1. V6Ti6Zn8N9 [P-3]: r²SCAN density 6.37 g cm⁻³, energy relative to competing phases 35 meV/atom, E_coh per atom 4.94 eV per atom, electronic density of states at the Fermi level N(EF) 0.25 per eV per atom
2. 3C-AlN: r²SCAN density 3.26 g cm⁻³, E_coh per atom 5.80 eV per atom; vs lab value: AlN (P63mc): density = 3.3 g/cm³ (ceramic, AlN > 97%); AlN (wurtzite, P63mc): cohesive energy = 5.83 eV per atom
3. TcMoW2TaO15 [P-1]: r²SCAN density 5.80 g cm⁻³, energy relative to competing phases 21 meV/atom, E_coh per atom 6.09 eV per atom
4. GaMg2SbN4 [P2/c]: r2SCAN+rVV10 density 5.94 g cm⁻³, E_coh per atom 4.08 eV per atom
5. RaBON [R-3c]: r2SCAN+D4 density 6.89 g cm⁻³, energy relative to competing phases 20 meV/atom
6. Zr3CoAs2 [Pnma]: r²SCAN density 7.43 g cm⁻³, energy relative to competing phases 38 meV/atom, E_coh per atom 5.56 eV per atom, electronic density of states at the Fermi level N(EF) 0.53 per eV per atom
7. AlMg3K4Te4SCl3 [P1]: r²SCAN density 2.91 g cm⁻³, energy relative to competing phases 59 meV/atom, E_coh per atom 3.24 eV per atom
8. In3Te2 [R-3m]: r2SCAN+rVV10 density 6.58 g cm⁻³, energy relative to competing phases 41 meV/atom, E_coh per atom 2.90 eV per atom, electronic density of states at the Fermi level N(EF) 0.36 per eV per atom
9. Os2FeMn [Cmcm]: r²SCAN density 15.60 g cm⁻³, energy relative to competing phases 46 meV/atom, E_coh per atom 6.00 eV per atom, electronic density of states at the Fermi level N(EF) 0.57 per eV per atom
10. raspite (WPbO4) [P2_1/c]: r²SCAN density 8.31 g cm⁻³, energy relative to competing phases -62 meV/atom, E_coh per atom 5.77 eV per atom; vs lab value: density = 8.5 g/cm³ (raspite)
11. Nb4CrTe4 [I4/m], non-spin-polarized: r²SCAN density 7.42 g cm⁻³, E_coh per atom 4.64 eV per atom
12. NbGaZn2Li4S8 [P-42m]: r²SCAN density 2.91 g cm⁻³, energy relative to competing phases 97 meV/atom, E_coh per atom 3.76 eV per atom